- hexagonal CsMgI₃ (P6₃/mmc, No. 194): PET-OMAD-S (machine-learned potential) formation energy per atom -1.43 eV per atom
- CaY2ZrAs4 (P2/m), neutral Ca-on-Zr antisite, 32-atom cell, from the pure elements: SOGGA (remark: doubtful: it includes the strain energy of another functional's geometry) E_form 0.75 eV
- triclinic ordered Sr₂Si₀.₇₅Ge₀.₂₅O₄ (P1, No. 1): rigid-ion Morse (force field) transverse elastic wave velocity in the polycrystal 2.803 km/s, Debye temperature from elastic constants 378.6 K
- tetragonal UNCl (P4/nmm, No. 129), (100)-oriented surface, 11.4 Å thin film: r2SCAN (remark: doubtful: it includes the strain energy of another functional's geometry) surface energy σ 0.79 J m⁻²
- orthorhombic Mo₂WPt₆Cu₃ (Cmmm, No. 65): EAM (force field) average volume per atom 14.5 Å³/atom
- ZrMn2B2 (I4/mmm), (100) surface, 11.8 Å film: HSE06 N(E) within ~0.2 eV of EF 0.321 states/eV per atom, spin polarisation of the electronic states near the Fermi level 1.85 %, maximum atom-resolved spin moment 3.932 μB
- Pb2O3, (001) film, about 9 Å thick, with Si for the outermost Pb: HISS electron affinity χ 5.49 eV
- orthorhombic BaYTeSeH (Pmmm, No. 47): HSE06 average volume per atom 28.9 Å³/atom
- MgAl2GeN4 (I-42m): r2SCAN+SOC (remark: doubtful: it includes the strain energy of another functional's geometry) formation energy per atom -1.15 eV per atom
- Be2SnSiP4 (I-4), (100) surface, 10.5 Å film: HSE06 calculated Eg (direct) 0.625 eV
- tetragonal RhPt (I4₁/amd, No. 141), neutral Pt_{Rh}, 32-atom simulation cell: PBEsol N(E) within ~0.4 eV of EF 1.556 states/eV per atom
- rhombohedral RbAcIn₂Br₆ (R3, No. 146), Tl_{In} (site 1 of 2), substituted fraction x = 1/6: r2SCAN a-axis length 8.420 Å, lattice parameter c 20.88 Å, average distance from the dopant site to its 6 nearest neighbors 3.343 Å, relative change in mean atomic volume 0.031 %
- monoclinic RbAlSe₂ (C2/c, No. 15): PBEsol average volume per atom 30.9 Å³/atom
- tetragonal Nb₂Co₅Ir (I4/mmm, No. 139): HSE06 formation energy per atom 0.15 eV per atom
- tetragonal MgAg₂GeTe₄ (I4̄2m, No. 121), neutral Mg_{Ge}, 32-atom simulation cell: PBEsol (remark: doubtful) total magnetization of the cell 0.154 μB, maximum atom-resolved spin moment 0.009 μB
- Sr2Zn4AlGe3 (P-4m2), neutral Al-on-Zn antisite (site 1 of 3), 30-atom cell: r2SCAN N(E) within ~0.4 eV of EF 0.202 states/eV per atom